First-principles data

Compound  System  Theory  Remark  Result
amorphous SiO2 with 4.1 OH per nm², carrying the product of O-H* + MoOCl4 → O-MoOCl3* + HCl  H2 adsorbed, 1.45 nm² cell, gas at 10 Pa  transition-state theory on r²SCAN+rVV10  not checked against measurements; one patch of a glass that a learned potential made; the slab has a lower form  log₁₀ of the equilibrium fractional surface coverage of the undissociated molecule at 250 °C, reactions excluded -6.7
amorphous-phase InGaZnO₄  Zn atom (bonded to 5 O; 2.68 Å from the defect) at interstitial H (charge -1; as H on metal; nearest metals In at 2.1 Å, In at 2.1 Å, Zn at 2.7 Å, Ga at 2.7 Å and In at 2.7 Å)  LAK on r²SCAN geometries  such values missed their lab check; a learned potential made the glass; usually not the lowest form at this charge  ⁶⁷Zn quadrupole coupling constant (C_Q) -19.0 MHz
vacuum-separated HfO₂ (101) slab containing 8 cation planes and constructed from the non-centrosymmetric orthorhombic structure (space group Pca2_1)  polar axis c, with 1 × (3 O replaced by 2 N) on each face per 36 Å² cell, faces named by its polarization as cut  r²SCAN+rVV10  not checked against measurements  parent-crystal ΔE vs. bulk monoclinic (P21/c) 44.8 meV per cation
isolated W adatom on a pseudomorphic Re monolayer on Ru(0001)  -  r²SCAN+rVV10  this method missed its lab check on metal adatoms; the added element's arrangement is assumed  ΔE_ads from the free atom (negative = exothermic) -6.843 eV